Simulation summary

EtSH adsorbed on bare α-Al2O3(1-102), coverage 0.82 per nm², intact
functional: r2SCAN+rVV10
remark: at best metastable, as a reacted form is lower in r2SCAN+rVV10
shortest S-Al bond length between adsorbate and surface: 2.44 angstrom
minimum H-bond length, adsorbate S-H···O (H···acceptor distance): 1.75 angstrom
largest S-H bond length change upon adsorption: 0.051 angstrom